First-principles data

At the r2SCAN+rVV10 level, monoclinic (P21/c) HfO2 with N on 1.56% of the anion sites and F on 1.56% of the anion sites (unstrained Hf32O62NF supercell) shows a crystal density of 10.176 g/cm3 and an effective infrared-active mode frequency of 348 1/cm. At the DFT (PBEsol) level, the P atom at the [1-100]-axis symmetric tilt grain boundary on the (11-23) plane of hcp Ru (area per solute atom of 0.83 nm²) (remark: the same calculation in r2SCAN missed its lab check) shows an E_seg at the most favorable segregation site, relative to a substitutional site in bulk Ru (negative if bound) of -1.69 eV. At the RPBE//rev-vdW-DF2 level, CHCHCHCHC(CH)O* + O* → CHCHCHCHC(C)O* + OH* on Ir(211) (remark: not checked against measurements) shows an energy of reaction with all species adsorbed separately of -0.04 eV. According to RPBE//rev-vdW-DF2, splitting of surface-bound SiCl2OC(CH3)(CHC(CH3)(O)) into acac* and SiCl2* on the Ni/Si-terminated (111) facet of NiSi (acac: acetylacetonate) (remark: the surface itself rearranges) has an activation energy from the adsorbed reactant of 0.78 eV. At the r2SCAN+rVV10 level, a slab model of the orthorhombic Pca21 Hf0.5Zr0.5O2 (100) surface (free-standing, 6 cation layers) (polar axis c, Hf and Zr in alternate planes, 1×2 cell, bare, doped with 2 Y for Hf and 1 O vacancy per 51 Å² cell, dopants in the outermost cation layer at the face with the lower vacuum level before doping) (remark: not checked against measurements; the doped film is only metastable; the k-mesh can miss a band edge) shows an ionisation energy (face with the higher vacuum level before doping) of 7.59 eV, an ionisation energy (face with the lower vacuum level before doping) of 6.18 eV, an electron affinity (face with the higher vacuum level before doping) of 3.61 eV, an electron affinity (face with the lower vacuum level before doping) of 2.20 eV and a theoretical energy gap (counting any surface states) of 3.98 eV. At the LAK on r2SCAN geometries level, an O atom (bonded to 3 Ga; 3.41 Å from the defect) at an O vacancy holding two H (charge 0; as two H on metals; the missing O was bonded to 3 Ga; nearest metals Ga at 1.6 Å, Ga at 1.8 Å, Ga at 2.7 Å, Ga at 2.8 Å and Ga at 3.4 Å) in amorphous Ga2O3 (remark: such values missed their lab check; a learned potential made the glass) shows a nuclear quadrupole coupling constant C_Q of ¹⁷O of 4.53 MHz. According to rev-vdW-DF2, the reaction SiH2I* → SiHI* + H* on Si-terminated Mo3Si(110) (remark: not checked against measurements) has an energy of reaction with all species adsorbed separately of -0.01 eV. At the r2SCAN+rVV10 level, a single Ni adatom on free-standing pristine monolayer 1H-WSe2 under 4% biaxial tensile strain (where the adatom comes to rest) shows a net atomic charge of Ni from Bader analysis of -0.08 e, a m_Hirshfeld(Ni) of 0.00 μ_B, a M_tot of 0 μ_B, a nearest-neighbour Ni–Se distance of 2.31 Å and a nearest-neighbour Ni–W distance of 2.34 Å. According to ωB97X-D3(BJ), gaseous InF(NH2)2⁻ (doublet, anion of: diamidofluoroindium) has an indium–fluorine distance of 2.065 Å, a distance from the indium centre to a ligand nitrogen atom of 2.130 Å, a smallest F–In–N valence angle of 101 degrees, a largest fluorine–indium–nitrogen bond angle of 108 degrees and a θ_N-In-N of 108 degrees. At the LAK with a full core hole on r2SCAN geometries level, an O atom (neighbours Ga at 1.85 Å (which has 4 O), In at 2.06 Å (4 O), In at 2.14 Å (5 O); 2.52 Å from the defect) at an O vacancy (charge 0; the missing O was bonded to 4 In; nearest metals In at 1.8 Å, In at 2.2 Å, In at 2.3 Å, In at 2.5 Å and In at 3.7 Å) in amorphous In-Ga-Zn-O (In:Ga:Zn = 5:1:3) (remark: such values missed their lab check; a learned potential made the glass) shows an O K-edge absorption onset shift relative to the same atom without the defect of -0.32 eV and a ΔE_centroid (O K-edge XAS, relative to the same atom without the defect) of -0.29 eV. According to transition-state theory on r2SCAN-D4//PBE0-D3(BJ), the gas-phase reaction Ag(NEt2) → AgH + EtN=CHMe (remark: not checked against measurements) has a base-10 logarithm of the high-pressure limiting rate constant (in s⁻¹) at 200 °C of -3.2, a base-10 logarithm of the high-pressure limiting rate constant (in s⁻¹) at 300 °C of -0.3 and a base-10 logarithm of the high-pressure limiting rate constant (in s⁻¹) at 400 °C of 1.8. According to ωB97M-V//ωB97X-D3(BJ), the electron-attachment-induced fragmentation of vapor-phase WClBr4 into WBr4⁻ and neutral Cl (remark: not checked against measurements; far from the other functionals) has a reaction threshold energy from thermochemistry at 0 K of 0.07 eV. According to ωB97M-V//ωB97X-D3(BJ), gaseous HNSi (name: iminosilylene) has a N 2p AO contribution to the ionized MO (vertical ionization) of 77 %, a Si 3p AO contribution to the ionized MO (vertical ionization) of 21 % and a root-mean-square radius of the orbital emptied on vertical ionisation of 1.2 Å. At the r2SCAN+rVV10 level, a slab model of the orthorhombic Pca21 ZrO2 (111) surface (free-standing, 6 cation layers) (1×2 slab, polar c axis, OH⁻ and H⁺ adsorbed on the positive and negative faces respectively, 2 of each per 92 Å² cell) (remark: not checked against measurements) shows a film-center polar displacement along the bulk polar direction divided by the bulk polar displacement of 103 %, a mid-film cation–anion polar displacement (in-plane magnitude) of 0.238 Å and a polar cation shift u_⊥ w.r.t. anions (film center, toward the + face) of 0.181 Å. According to PBE0-D3(BJ)//ωB97X-D3(BJ), gaseous WOCl⁻ (triplet, anion of: chlorooxotungsten) (remark: the singlet is spin-contaminated, so the true gap is probably about twice this; a ground state's spin is unsure) has an E(singlet) − E(triplet) of 0.26 eV. At the LAK on r2SCAN geometries level, an O atom (bonded to 2 Ga and 1 Zn; 3.16 Å from the defect) at an O vacancy (charge +2; the missing O was bonded to 1 In, 2 Ga and 1 Zn; nearest metals In at 2.2 Å, Zn at 2.4 Å, Ga at 2.5 Å, Ga at 2.8 Å and In at 3.1 Å) in a-InGaZnO4 (cooling rate 3 K/ps) (remark: such values missed their lab check; a learned potential made the glass) shows a nuclear quadrupole coupling constant C_Q of ¹⁷O of 4.52 MHz. At the optB88-vdW//PBE0-D3(BJ) level, the gas-phase reaction RuCp2 → RuCp + Cp (remark: not checked against measurements) shows a ΔH_r(T = 298 K) of 561.3 kJ mol⁻¹. According to PBEsol on HSE06 geometries, interstitial F in zinc-blende SiGe in F-43m (an ordered alloy, charge 0, spin 1/2, about Cs symmetry, nucleus: Ge with 1 F at 2.20 Å and 3 Si at 2.36 Å, with the most spin) (remark: this charge is never the stable one) has a spin-up minus spin-down electron count in the atom's Voronoi cell of 0.216 electrons. According to PBE0-D3(BJ), gaseous BiH2(NCO) has a μ of 4.12 D, a HOMO level of -7.81 eV, a theoretical HOMO-LUMO separation of 6.07 eV, a zero-point vibrational energy of 67.0 kJ mol⁻¹, a S° at T = 298 K of 329 J/(mol K) and a strongest infrared absorption peak, harmonic wavenumber of 2318 1/cm. According to RPBE on r2SCAN geometries, Ru diffusion via vacancies in ZrB2 in P6/mmm (at a Zr lattice site with a paired Zr vacancy, rich limits bounded by the pure elements or by spontaneously forming vacancies, no competing compounds included) (remark: the same calculation in r2SCAN missed its lab check; may not be converged with the cell's size; an upper bound; diffusion in real samples may be far faster) has an activation energy for diffusion including vacancy formation in the zirconium-rich limit of 9.32 eV and an activation energy for diffusion including vacancy formation in the boron-rich limit of 6.33 eV. At the DD-PBE0 level, diffusion of the B interstitial or interstitialcy along the Σ9 (221)[1-10] symmetric tilt grain boundary in diamond-cubic Si (charge 0) (remark: not checked against measurements; its electronic state is unsure) shows a minimum migration barrier over directions, relative to the bulk value of 0.85 eV and a migration barrier in the easiest direction minus the bulk's, plus the segregation energy of -0.20 eV. At the HSE06 + one-dimensional multiphonon theory level, an O monovacancy in alpha-Al2O3 (net spin moment: 1 μB for charge +1, 0 μB for charge 0) (remark: other routes probably dominate; such values missed their lab check badly, and real capture can be far faster) shows a direct nonradiative multiphonon electron capture cross section at T = 300 K, initial charge state +1 of 1.5e-20 cm², a direct nonradiative multiphonon electron capture cross section at T = 150 K, initial charge state +1 of 8.6e-21 cm², a direct nonradiative multiphonon electron capture cross section at T = 450 K, initial charge state +1 of 6.4e-20 cm², a C_n (300 K, direct multiphonon capture, defect charge q = +1 before capture) of 2.9e-13 cm³/s and an activation energy of the electron capture cross-section near 300 K, charge state +1 of 0.06 eV. According to ωB97M-V//ωB97X-D3(BJ), gaseous CoMe(CO) (name: carbonyl(methyl)cobalt) has a spin multiplicity of the ground state of 3. At the rev-vdW-DF2 level, vanadium on Mo's site beside a vacancy of Se in free-standing monolayer 2H-MoSe2 (remark: not checked against measurements) shows an association energy (positive if bound) for neutral pair from neutral constituents of 0.12 eV.